First-principles data

When the (10-11) surface of LaC8 in P6/mmm (9.5 Å film) is calculated with HISS+SOC (remark: doubtful: it includes the strain energy of another functional's geometry), the surface energy is 1.67 J/m².
When wolframite-type MgMoO₄ (010) in P2/c, #13 (5.7 Å film) is calculated with HSE06 hybrid DFT, the surface energy is 0.40 J/m².